DFT results

(0001) LaF₃, ligand transfer F* + BF2Cl → Cl* + BF3, which hands Cl to a top La atom (originally bonded to 9 F), surface area of 1.33 nm² per cell by r2SCAN+rVV10 (remark: not checked against measurements) -> most strongly bound state energy found, relative to the isolated reactants -2.16 eV, ΔEr from the lowest-energy bound state found to the separated products 1.36 eV
ZrO₂(-111) (monoclinic, fluorinated surface, 18.0 F/nm²), ligand transfer F* + HBr → Br* + HF, which hands Br to a top Zr atom (originally bonded to 5 F and 3 O), surface area of 1.33 nm² per cell by HSE06-D3(BJ)//r2SCAN+rVV10 (remark: not checked against measurements; the starting site has a lower form; the surface is metastable, as it has a lower form) -> most strongly bound state energy found, relative to the isolated reactants -0.60 eV
(110) ZnF₂, ligand transfer F* + SiCl2(CH3)2 → Cl* + SiFCl(CH3)2, which hands Cl to a top Zn atom (originally bonded to 5 F), surface area of 1.65 nm² per cell by HSE06-D3(BJ)//r2SCAN+rVV10 (remark: not checked against measurements) -> most strongly bound state energy found, relative to the isolated reactants -1.86 eV, ΔEr from the lowest-energy bound state found to the separated products 1.19 eV
(100) surface of β-ZrF₄, ligand transfer F* + Ga(CH3)3 → CH3* + GaF(CH3)2, which hands CH3 to a top Zr atom (originally bonded to 6 F), surface area of 1.54 nm² per cell by ωB97M-V//r2SCAN+rVV10 (remark: not checked against measurements) -> most strongly bound state energy found, relative to the isolated reactants -1.11 eV, ΔEr from the lowest-energy bound state found to the separated products 2.14 eV
(100) HfF₄, ligand transfer F* + BF2Cl → Cl* + BF3, which hands Cl to a top Hf atom (originally bonded to 6 F), surface area of 1.52 nm² per cell by rev-vdW-DF2//r2SCAN+rVV10 (remark: not checked against measurements) -> most strongly bound state energy found, relative to the isolated reactants -0.84 eV, ΔEr from the lowest-energy bound state found to the separated products 0.50 eV
(10-10) surface of fluorinated wurtzite-type ZnO, 11.9 F atoms/nm², ligand transfer F* + Al(NMe2)3 → NMe2* + AlF(NMe2)2, which hands NMe2 to a top Zn atom (originally bonded to 4 F and 1 O), surface area of 1.34 nm² per cell by r2SCAN+rVV10 (remark: not checked against measurements; its electronic state is in doubt; the surface is metastable, as it has a lower form) -> most strongly bound state energy found, relative to the isolated reactants -3.54 eV, ΔEr from the lowest-energy bound state found to the separated products 2.47 eV
α-AlF₃(01-12) plus one AlF₃ unit, ligand transfer F* + SiHCl(CH3)2 → Cl* + SiHF(CH3)2, which hands Cl to the added Al atom (originally bonded to 5 F), surface area of 1.92 nm² per cell by HSE06-D3(BJ)//r2SCAN+rVV10 (remark: not checked against measurements) -> most strongly bound state energy found, relative to the isolated reactants -1.60 eV, ΔEr from the lowest-energy bound state found to the separated products 1.52 eV
AlOF in amorphous form, ligand transfer F* + AlCl2(CH3) → Cl* + AlFCl(CH3), which hands Cl to a top Al atom (originally bonded to 4 F and 2 O), surface area of 1.39 nm² per cell by HSE06-D3(BJ)//r2SCAN+rVV10 (remark: not checked against measurements; one site of one small amorphous model; the starting site has a lower form) -> most strongly bound state energy found, relative to the isolated reactants -2.06 eV, ΔEr from the lowest-energy bound state found to the separated products 2.09 eV